compound	system	functional	remark	trap level Et(+3/+2) above EV of monoclinic HfO2 [eV]
oxygen vacancy with an added hydrogen atom near the interface of monoclinic HfO2(001) deposited on amorphous SiO2	2.5 Å from interface 1, on the monoclinic HfO2 side	TASK	one site in one model; a metastable level in HSE06; the passivant doesn't stay bonded at the defect; its depth differs with its charge; the same calculation in HSE06 missed its lab check	3.14